DFT results

Tl₂Cu₃RuF₁₂ (C2/m, no. 12)
functional: DFT-r2SCAN
hole effective mass at 6 degrees from the direction perpendicular to the ab plane: 14 m0
valence-band hole effective mass at an angle of 6° to a: 34 m0
hole mass along the b-axis: 46 m0